According to r2SCAN meta-GGA, triclinic Mg2Al4ZrSiN8 [P1, triclinic] (substrate: AlN(0001)) has a strain ε at the optimal simple lattice match with AlN(0001) of 4.5 % and a minimal coincident interface area (MCIA) with AlN(0001) at 2% tolerance of 176 Å².